Computed values

formula; system; theory; mean distance from B to 3 As neighbours (for the defect's B, 64-site cell, one k-point) [Å]
zinc-blende AsGa; nearest-neighbor B_Ga–V_As pair, Cs-symmetric defect, net charge +1; PBEsol at r2SCAN's lattice; 2.054